Compound; Case; Functional; Remark; Result
gas-phase reaction Mg(OiPr)2 → Mg(OiPr) + OiPr; -; ωB97M-V//PBE0-D3(BJ); not checked against measurements; "bond dissociation enthalpy at 298 K 400.3 kJ/mol; Gibbs energy of reaction at 298 K and 1 bar 351 kJ/mol; Gibbs energy of reaction at 500 K and 1 bar 314 kJ/mol; Gibbs energy of reaction at 700 K and 1 bar 278 kJ/mol"
gas-phase reaction AuMe(CO) → AuMe + CO; -; ωB97M(2)//PBE0-D3(BJ); this method missed its lab check; bond dissociation enthalpy at 298 K 142.5 kJ/mol
the gas-phase reaction NbCl4(NH2) → NbCl4 + NH2; -; PBE0-D3(BJ); not checked against measurements; "bond dissociation enthalpy at 298 K 272.4 kJ/mol; reaction entropy at 298 K and 1 bar 171 J/(mol K)"
the gas-phase reaction AsH2(OEt) → AsH2 + OEt; -; r2SCAN-D4//PBE0-D3(BJ); not checked against measurements; bond dissociation enthalpy at 298 K 255.3 kJ/mol
gas-phase reaction Zr(OMe)4(PMe3) → Zr(OMe)4 + PMe3; -; CCSD(T)//PBE0-D3(BJ); not checked against measurements; bond dissociation enthalpy at 298 K 43.9 kJ/mol
gas-phase reaction TiCl2(OiPr)2 → TiCl2(OiPr) + OiPr; -; ωB97M-V//PBE0-D3(BJ) in PySCF; "not checked against measurements; unsure, as CCSD(T) disagrees"; bond dissociation enthalpy at 298 K 376.2 kJ/mol
gas-phase reaction Hf(OMe)4(NH3) → Hf(OMe)4 + NH3; -; r2SCAN-D4//PBE0-D3(BJ); not checked against measurements; bond dissociation enthalpy at 298 K 59.6 kJ/mol
gas-phase reaction AuCl(NCMe) → AuCl + MeCN; NCMe: acetonitrile; ωB97M-V//PBE0-D3(BJ); this method missed its lab check; "bond dissociation enthalpy at 298 K 166.6 kJ/mol; Gibbs energy of reaction at 298 K and 1 bar 121 kJ/mol; Gibbs energy of reaction at 500 K and 1 bar 89 kJ/mol; Gibbs energy of reaction at 700 K and 1 bar 58 kJ/mol"
the gas-phase reaction Al(NMe2)2(OH) → Al(NMe2)2 + OH; -; r2SCAN-D4//PBE0-D3(BJ); not checked against measurements; bond dissociation enthalpy at 298 K 516.9 kJ/mol
gas-phase reaction GeMe3(OAc) → GeMe3 + OAc; -; r2SCAN-D4//PBE0-D3(BJ); not checked against measurements; bond dissociation enthalpy at 298 K 392.8 kJ/mol
gas-phase reaction NbCl5(OH2) → NbCl5 + H2O; -; ωB97M(2)//PBE0-D3(BJ); not checked against measurements; bond dissociation enthalpy at 298 K 65.0 kJ/mol
gas-phase reaction Sc(mmp)3 → Sc(mmp)2 + mmp; mmp: 1-methoxy-2-methyl-2-propoxo; ωB97M-V//PBE0-D3(BJ); not checked against measurements; "bond dissociation enthalpy at 298 K 554.6 kJ/mol; Gibbs energy of reaction at 298 K and 1 bar 486 kJ/mol; Gibbs energy of reaction at 500 K and 1 bar 438 kJ/mol; Gibbs energy of reaction at 700 K and 1 bar 391 kJ/mol"
gas-phase reaction Si(NMe2)3(OSiH3) → Si(NMe2)3 + OSiH3; -; PBE0-D3(BJ); not checked against measurements; "bond dissociation enthalpy at 298 K 556.4 kJ/mol; reaction entropy at 298 K and 1 bar 184 J/(mol K)"
gas-phase reaction InH2Br → InH2 + Br; -; PBE0-D3(BJ); not checked against measurements; "bond dissociation enthalpy at 298 K 356.3 kJ/mol; reaction entropy at 298 K and 1 bar 122 J/(mol K)"
the gas-phase reaction YCl2I → YCl2 + I; -; ωB97M-V//PBE0-D3(BJ); not checked against measurements; "bond dissociation enthalpy at 298 K 365.1 kJ/mol; Gibbs energy of reaction at 298 K and 1 bar 328 kJ/mol; Gibbs energy of reaction at 500 K and 1 bar 301 kJ/mol; Gibbs energy of reaction at 700 K and 1 bar 275 kJ/mol"
the gas-phase reaction Ti(C5Me5)Br3 → Ti(C5Me5)Br2 + Br; -; ωB97M(2)//PBE0-D3(BJ); the functionals disagree widely; bond dissociation enthalpy at 298 K 322.3 kJ/mol
gas-phase reaction GeH2(NMe2)2 → GeH(NMe2)2 + H; -; CCSD(T)//PBE0-D3(BJ); -; bond dissociation enthalpy at 298 K 343.3 kJ/mol
the gas-phase reaction GaCl3(NH2Me) → GaCl3 + MeNH2; -; ωB97M-V//PBE0-D3(BJ); this method missed its lab check; "bond dissociation enthalpy at 298 K 146.0 kJ/mol; Gibbs energy of reaction at 298 K and 1 bar 100 kJ/mol; Gibbs energy of reaction at 500 K and 1 bar 68 kJ/mol; Gibbs energy of reaction at 700 K and 1 bar 36 kJ/mol"
the gas-phase reaction Fe(PF3)5 → Fe(PF3)4 + PF3; -; ωB97M(2)//PBE0-D3(BJ); "this method missed its lab check; far from the other functionals"; bond dissociation enthalpy at 298 K 305.6 kJ/mol
gas-phase reaction BCl2(Me-amd) → BCl2 + Me-amd; Me-amd: N,N'-dimethylacetamidinato; ωB97M(2)//PBE0-D3(BJ); not checked against measurements; bond dissociation enthalpy at 298 K 526.0 kJ/mol
gas-phase reaction SnMe2(NH2)2 → SnMe(NH2)2 + Me; -; ωB97M(2)//PBE0-D3(BJ); -; bond dissociation enthalpy at 298 K 285.2 kJ/mol
gas-phase reaction Sc(NCO)3 → Sc(NCO)2 + NCO; -; ωB97M-V//PBE0-D3(BJ); not checked against measurements; "bond dissociation enthalpy at 298 K 501.3 kJ/mol; Gibbs energy of reaction at 298 K and 1 bar 451 kJ/mol; Gibbs energy of reaction at 500 K and 1 bar 414 kJ/mol; Gibbs energy of reaction at 700 K and 1 bar 378 kJ/mol"
the gas-phase reaction InEt2(hmds) → InEt2 + hmds; hmds: bis(trimethylsilyl)amido; CCSD(T)//PBE0-D3(BJ); not checked against measurements; bond dissociation enthalpy at 298 K 364.6 kJ/mol
gas-phase reaction PH2Cl → PH2 + Cl; -; CCSD(T)//PBE0-D3(BJ); -; bond dissociation enthalpy at 298 K 316.4 kJ/mol
gas-phase reaction AsH2(OiPr) → AsH2 + OiPr; -; ωB97M-V//PBE0-D3(BJ); not checked against measurements; "bond dissociation enthalpy at 298 K 276.5 kJ/mol; Gibbs energy of reaction at 298 K and 1 bar 227 kJ/mol; Gibbs energy of reaction at 500 K and 1 bar 193 kJ/mol; Gibbs energy of reaction at 700 K and 1 bar 158 kJ/mol"
gas-phase reaction RhCp(CO)(PMe3) → RhCp(CO) + PMe3; -; r2SCAN-D4//PBE0-D3(BJ); "not checked against measurements; the program warned about an electronic state; a ground state's spin is unsure"; bond dissociation enthalpy at 298 K 260.5 kJ/mol
the gas-phase reaction TaCl2(OiPr)3 → TaCl(OiPr)3 + Cl; -; ωB97M(2)//PBE0-D3(BJ); -; bond dissociation enthalpy at 298 K 443.4 kJ/mol
gas-phase reaction SnMe2(NMe2)2 → SnMe(NMe2)2 + Me; -; r2SCAN-D4//PBE0-D3(BJ); -; bond dissociation enthalpy at 298 K 229.0 kJ/mol
gas-phase reaction Se(iPr)Cl → SeCl + iPr; -; ωB97M-V//PBE0-D3(BJ); -; "bond dissociation enthalpy at 298 K 248.6 kJ/mol; Gibbs energy of reaction at 298 K and 1 bar 196 kJ/mol; Gibbs energy of reaction at 500 K and 1 bar 160 kJ/mol; Gibbs energy of reaction at 700 K and 1 bar 124 kJ/mol"
gas-phase reaction Hf(NHtBu)(OMe)3 → Hf(OMe)3 + NHtBu; -; PBE0-D3(BJ); not checked against measurements; "bond dissociation enthalpy at 298 K 392.1 kJ/mol; reaction entropy at 298 K and 1 bar 219 J/(mol K)"
gas-phase reaction Zr(tBu)Cl3 → ZrCl3 + tBu; -; ωB97M-V//PBE0-D3(BJ); not checked against measurements; "bond dissociation enthalpy at 298 K 252.1 kJ/mol; Gibbs energy of reaction at 298 K and 1 bar 197 kJ/mol; Gibbs energy of reaction at 500 K and 1 bar 158 kJ/mol; Gibbs energy of reaction at 700 K and 1 bar 120 kJ/mol"
the gas-phase reaction IrBr3 → IrBr2 + Br; -; ωB97M-V//PBE0-D3(BJ); "not checked against measurements; a ground state's spin is unsure; spin-orbit coupling is treated only roughly"; "bond dissociation enthalpy at 298 K 176.4 kJ/mol; Gibbs energy of reaction at 298 K and 1 bar 145 kJ/mol; Gibbs energy of reaction at 500 K and 1 bar 124 kJ/mol; Gibbs energy of reaction at 700 K and 1 bar 102 kJ/mol"